DFT results

Compound  Space group  System  Method  Remark  Result
monoclinic HfO2  P21/c  interstitial Co, in its lowest form at each charge  HSE06 hybrid DFT  not checked against measurements  (2+/+) CTL above the VBM 3.05 eV; pressure derivative of the (+2/+1) level position above the valence-band maximum 2 meV/GPa; rate of change with pressure of E_C − E_T for the (+2/+1) level -2 meV/GPa
m-ZrO2  -  S replacing O, most favourable atomic arrangement for each defect charge  HSE06 hybrid DFT  not checked against measurements  (0/−) CTL above the VBM 5.10 eV; pressure derivative of the (0/-1) level position above the valence-band maximum 13 meV/GPa; rate of change with pressure of E_C − E_T for the (0/-1) level -17 meV/GPa
4H-SiC  P63mc  Ba on C's site, on the 2b site with 4 Si neighbours at a mean 1.88 Å  HSE06 hybrid DFT  an unsure finite-size correction; a charge may not be stable; the host's gap may be too narrow  (5+/4+) CTL above the VBM 0.55 eV; (5+/4+) CTL below the CBM 2.59 eV
corundum (Al2O3)  -  interstitial F atom  G0W0 from r2SCAN + r2SCAN relaxation energies  a lower state may be missing; an unsure finite-size correction; the carriers may be the host's own; a charge may not be stable; the host's gap may be too narrow; the carriers probably lie mostly on the host's atoms; not converged with the cell's size; not checked against measurements  (3+/2+) CTL above the VBM 0.94 eV
zinc indium gallium oxide (ZnInGaO4)  R3m  Be replacing In  HSE06 hybrid DFT  a charge may not be stable; the carriers may be the host's own; the host's gap may be too narrow; not checked against measurements  (3+/2+) CTL above the VBM 0.58 eV; (3+/2+) CTL below the CBM 2.45 eV
β-Si3N4  -  N self-interstitial, net magnetization 1 μB (q = -2), 0 μB (q = -3), metastable geometry for q = -3  HSE06 hybrid DFT  one charge is never the lowest (negative U)  (2−/3−) CTL above the VBM 3.99 eV; (2−/3−) CTL below the CBM 1.78 eV
c-Si  -  substitutional B adjacent to an interstitial Ni atom, spin state with total moment 1 μB for defect charge 0 and 0 μB for defect charge -1  DD-r2SCAN  -  (0/−) CTL above the VBM 0.35 eV; (0/−) CTL below the CBM 0.80 eV
Ti on Mo's site beside O on S's site in free-standing monolayer 2H-MoS2  -  -  r2SCAN+rVV10  such values missed their lab check  (+/0) CTL above the VBM -0.24 eV; (+/0) CTL below the CBM 2.01 eV; ε(+1/0) − E_vac -6.40 eV; (0/−) CTL above the VBM 0.79 eV; (0/−) CTL below the CBM 0.98 eV; ε(0/-1) − E_vac -5.37 eV
Mn_S defect in a free-standing 2H-WS2 monolayer  -  -  rev-vdW-DF2  such values missed their lab check  (+/0) CTL above the VBM -0.10 eV; (+/0) CTL below the CBM 1.96 eV; ε(+1/0) − E_vac -6.03 eV; (0/−) CTL above the VBM 1.94 eV; (0/−) CTL below the CBM -0.08 eV; ε(0/-1) − E_vac -3.99 eV
2H-WSe2  P63/mmc  Na on W's site  r2SCAN+rVV10 with HSE06 band edges  -  (0/−) CTL above the VBM 0.51 eV; (0/−) CTL below the CBM 0.99 eV; (−/2−) CTL above the VBM 0.94 eV; (−/2−) CTL below the CBM 0.56 eV
free-standing hexagonal BN monolayer with one N atom replaced by CH3  -  -  HSE06 hybrid DFT  the same atoms are lower as another defect; such values missed their lab check  (2+/0) CTL above the VBM -0.75 eV; ε(+2/0) − E_vac -7.32 eV; (0/2−) CTL above the VBM 5.86 eV; ε(0/-2) − E_vac -0.71 eV